With r2SCAN, we obtain for missing O atom near the interface of amorphous La$_2$O$_3$ with amorphous SiO$_2$ (1.6 Å into the a-SiO$_2$ from interface 1) (remark: one site in one model; a metastable level in HSE06; the defect moves or rebonds away from this site; a nearby site is lower; a lower state of another sort isn't counted; the same calculation in HSE06 missed its lab check) a transition level above valence band of amorphous La2O3 (+2/+1) of 3.70 eV. Calculations on missing O atom near the interface of amorphous La$_2$O$_3$ with amorphous HfO$_2$ (z = 5.8 Å into a-La$_2$O$_3$ (z = 0 at interface 2), bonding neighbors: 4 La) with TASK (remark: one site in one model; includes a wider rearrangement of the stack; not converged with the cell's size; a lower structure may be missing; the same calculation in HSE06 missed its lab check) yield a transition level above valence band of amorphous La2O3 (+2/+1) of 2.87 eV.